formula, space group, system, method, remark, result, measured
RbInTe2, I4/mcm, -, GW (G₀W₀@PBE), -, theoretical band gap 1.94 eV, -
TiSnS2Se2, -, "sheet, on the lattice of HfSnS2Se2", r2SCAN, doubtful: the gap is so narrow that the bands may be crossed or inverted, theoretical minimum direct energy gap 0.900 eV, -
15R-silicon carbide, -, "biaxial ε∥ = -0.5%, (0001) plane", GFN1-xTB (tight binding), -, conduction-band effective mass 0.55 m_0, "unstrained SiC (15R, R3m): electron mass = 1 m_e"
Pb₆SnSe₇, #148, -, HSE03, -, theoretical band gap 0.33 eV, -
Hg₄SSe₂Te, #156, -, PET-OMAD-S (machine-learned potential), -, second-order elastic constant C44 11.20 GPa; ν (Hill average) 0.376; polycrystalline longitudinal elastic wave velocity vl 2.866 km/s; polycrystalline transverse sound velocity 1.279 km/s; Debye temperature from elastic wave velocities 139.3 K, -
ordered Sn₀.₂Si₀.₈C, #119, -, PBE, -, formation energy 0.04 eV per atom, -
W2GeSi3, Pm, +3% uniaxial strain along [001], PBEsol, -, D(E) averaged from about 0.4 eV below to about 0.4 eV above EF 0.169 states/eV per atom; strain energy 15.84 meV per atom; tension-positive uniaxial stress 11.86 GPa, -
Sn₃PtS₈, #166, "biaxial ε∥ = +0.8%, (0001) plane", GW (G₀W₀@PBEsol), -, theoretical band gap 1.74 eV, -
MgZnSc₄N₄F₄, #216, -, SevenNet-0 (machine-learned potential), -, atomic volume 13.5 Å3/atom, -
lonsdaleite (carbon), -, -, GFN1-xTB (tight binding), -, second-order elastic constant C33 1437 GPa; second-order elastic constant C44 444.9 GPa; ν (Hill average) 0.133; Vickers hardness HV from an empirical formula 77.52 GPa; polycrystalline longitudinal elastic wave velocity vl 18.43 km/s; polycrystalline transverse sound velocity 11.98 km/s, "C (diamond, Fd-3m): Poisson's ratio = 0.068 (isotropic-solid value), Knoop hardness = 7000 kgf/mm² (298 K), longitudinal speed of sound = 18.1 km/s (298 K), transverse speed of sound = 12.3 km/s (derived from measured elastic constants)"
Hf4GaN3, P63/mmc, -, PBE, -, D(E) averaged from about 0.4 eV below to about 0.4 eV above EF 0.229 states/eV per atom, -
zinc-blende InP, F-43m, +1.5% uniaxial strain along [110], GFN1-xTB (tight binding), -, strain energy 1.325 meV per atom; tension-positive uniaxial stress 1.070 GPa, -